Computed values

HSE06 at r2SCAN's lattice run on diamond cubic Si (Fd-3m), C on Si's site next to N on Si's site, charge 0, C3v symmetry finished: average N–Si bond length (3 bonds of the defect N, 64-site supercell, single k-point) = 1.841 angstrom, average C–Si bond length (3 bonds of the defect C, 64-site supercell, single k-point) = 1.914 angstrom